First-principles data

Hf₂Zr₂CuAu (Cmmm); r2SCAN meta-GGA; net magnetic moment μ: 0.00 μ_B/atom
CuCd₂AlTe₄ (I-4); an optimally tuned hybrid (PBE-based, with a spin-orbit correction); theoretical Eg^dir − Eg (optimally tuned hybrid): 0.00 eV
GeSbTe₃ (R-3); HSE06 hybrid DFT; theoretical energy band gap: 0.73 eV
Ba₄HfAs₄ (P-43n), temperature: 300; r2SCAN meta-GGA; highest principal lattice thermal conductivity (LTC) at 300 K from an r2SCAN phonon BTE calculation: 0.93 W/(m K); lattice contribution to the thermal conductivity at 300 K (directional average, single isotope per element, r2SCAN + BTE): 0.93 W/(m K); 4-phonon to total scattering rate ratio for heat-carrying modes (phonon BTE, r2SCAN, 300 K): 3.6 %; phonon mean free path at which the normalized cumulative κL reaches 0.5 (BTE with r2SCAN, T = 300 K): 71.0 nm; κL along a at 300 K (BTE, r2SCAN): 0.93 W/(m K); κL along b at 300 K (r2SCAN, phonon BTE): 0.93 W/(m K)